DFT results

Mg₂NiTa₂O₈ (space group #15); r²SCAN+U; Mg rms displacement from equilibrium along a, ⟨u_a²⟩^(1/2), at 298 K 0.086 Å; rms vibrational amplitude of Mg in the b direction at 298 K 0.070 Å; rms thermal displacement of Mg atoms parallel to c at 298 K 0.069 Å; Ni rms displacement from equilibrium along a, ⟨u_a²⟩^(1/2), at 298 K 0.072 Å; rms vibrational amplitude of Ni in the b direction at 298 K 0.070 Å; rms thermal displacement of Ni atoms parallel to c at 298 K 0.066 Å
Mg₂Cr₃VS₈ (space group #166); r2SCAN; rms thermal displacement of S atoms parallel to c at 298 K 0.087 Å; root mean square atomic displacement (S, ⊥ c, 298 K) 0.089 Å